Simulation summary

[r2SCAN] Ni3S (Cmcm), on the lattice of Pd3S: electronic DOS in a window of about ±0.2 eV centered on the Fermi energy = 1.506 states/eV per atom
[PET-OMat-S (machine-learned potential)] CaNi₂Si (R-3m, no. 166): G_Hill = 36.13 GPa, E_VRH = 94.07 GPa, elastic stiffness constant C11 = 198.7 GPa, elastic stiffness constant C12 = 79.20 GPa, elastic stiffness constant C13 = 31.40 GPa, elastic stiffness constant C33 = 96.04 GPa
[MACE-MPA-0 (machine-learned potential)] MgCu₂SnOSe₃ (Cm, no. 8): bulk modulus = 52 GPa
[SevenNet-l3i5 (machine-learned potential)] ordered Sn₀.₂Ge₀.₄Si₀.₄ (R3m, no. 160): lowest ω_opt(Γ) (< 0 if imaginary) = 42.74 1/cm